DFT results

| crystal | space group | case | functional | remark | ¹⁷O Fermi contact term [MHz] | ¹⁷O anisotropic HFCC A_aniso (A∥ = A_iso + 2A_aniso) [MHz] | net spin within the atom's Voronoi cell [electrons] | integrated s spin density inside the atomic PAW sphere [electrons] | p-orbital spin population in the atom's PAW sphere [electrons] |
|---|---|---|---|---|---|---|---|---|---|
| anatase TiO2 | I41/amd | Y on Ti's site next to interstitial H, charge +1, spin 1/2, about Cs symmetry, nucleus: O with 3 Ti at 1.92 to 1.99 Å, 2.69 Å from the atom with the most spin, mean of 2 alike | HSE | a lower, rearranged state exists | -9.48 | -6.30 | 0.035 | 0.001 | 0.032 |